Computed values

Compound, Symmetry, Case, Functional, Remark, Result, measured
Zn2SrN2, P-3m1, "neutral Zn vacancy defect, under zinc-rich conditions", r²SCAN, -, defect formation energy 2.33 eV, -
Ni2O5P, Pnma, -, r²SCAN, -, formation energy -1.70 eV per atom, -
Zr2HfO, Pnna, -, r2SCAN+rVV10, -, net magnetic moment μ 0.00 μB/atom, -
(111) Al2Hf3N surface, P4_132, -, r²SCAN, -, specific surface energy 2.02 J/m², -
titanium monoarsenide (TiAs), P6_3/mmc, -, r2SCAN+rVV10, -, bulk modulus K 131 GPa, -
Al24Ga7CoN32, Cm, -, r²SCAN, -, density 4.00 g cm⁻³; formation energy ΔEcp relative to the most competing phases 27 meV/atom; cohesive energy (E_coh) 5.46 eV per atom, -
SnBaLi2Te4, I-42m, -, HSE06+D3, -, formation energy -1.05 eV per atom, -
GaBi3O6, Cmc2_1, -, r²SCAN, -, formation energy -1.43 eV per atom, -
GeRu3O8, Immm, -, r²SCAN, -, theoretical band gap Eg 0.00 eV, -
TlPd15Th4, P4/m, -, r²SCAN, -, bulk modulus K 146 GPa, -
dizirconium silicide (Zr2Si), I4/mcm, (111) surface plane, GGA-PBEsol, -, specific surface energy 2.30 J/m², -
(101) ZrLa2O5 surface, Pnma, -, "HSE06, as a correction to r2SCAN+rVV10", -, ionisation potential at the HSE06 level 6.22 eV; HSE06 electron affinity of the most stable surface 1.02 eV, -
NbSn8Ga15O32, P1, -, HSE06, -, theoretical band gap Eg 1.83 eV, -
Fe4Ni5, I4/mmm, (107) surface, r²SCAN, -, specific surface energy 2.42 J/m², -
Zn2Mo3N, P4_132, S in an interstitial position, r²SCAN, -, change in the cell's net magnetic moment due to a single sulfur interstitial 0.00 μ_B, -
(111) B2 GaNi surface, Pm-3m, spin polarisation off, GGA-PBEsol, -, vacuum work function 4.63 eV, -
CuWTi, P4/nmm, -, r²SCAN, -, theoretical band gap Eg 0.00 eV, -
CrB-type NbB, Cmcm, (010) surface, r²SCAN, "on (010), with the saddle 0.66 eV below the gas", DFT-r2SCAN reaction barrier for NH3 dissociation starting from the free molecule and clean surface 0.00 eV, -
Rh9Y4Si5, R-3m, -, r²SCAN, -, shear modulus G 87 GPa; Young's modulus (Y) 223 GPa, -
Al4Co2Mn, R-3m, -, r²SCAN, -, theoretical band gap Eg 0.00 eV, -
(210) Bi2Pm surface, Pnma, -, r²SCAN, -, vacuum work function 4.01 eV, -
dmitryivanovite (calcium monoaluminate), -, -, HSEsol, -, "theoretical smallest direct band-gap energy Eg,dir 6.30 eV; density 3.06 g cm⁻³; formation energy ΔEcp relative to the most competing phases 40 meV/atom", density 2945 kg/m³ (X-ray)
GdOHS, P2_1/m, -, r²SCAN, -, shear modulus G 32 GPa; Young's modulus (Y) 83 GPa, -
NiNb2Si2, C2/m, -, r²SCAN, -, shear modulus G 115 GPa; Young's modulus (Y) 292 GPa, -
V3W4Mo4, I4/mmm, -, r²SCAN, -, shear modulus G 98 GPa; Young's modulus (Y) 262 GPa, -
CdBiS2Br, C2/m, start: r²SCAN, GW (G0W0 from r2SCAN), -, theoretical band gap Eg 2.74 eV, -
Al4V5, I4/mmm, -, r²SCAN, -, net magnetic moment μ 0.00 μB/atom, -
Ga3ScN4, Cm, -, HSE06, -, "theoretical smallest direct band-gap energy Eg,dir 3.44 eV", -
Mg3Y3N, Fd-3m, -, r²SCAN, -, formation energy -0.58 eV per atom, -
Sr4Te3, R-3m, -, vdW-DF3-opt2, -, energy per unit area required to peel a layer from the bulk 61.3 meV Å⁻², -
Y6MoO12, R-3, (0001) surface, r²SCAN, -, specific surface energy 0.86 J/m², -
(100) Al12Mg16Y surface, I-43m, -, r²SCAN, -, vacuum work function 3.97 eV, -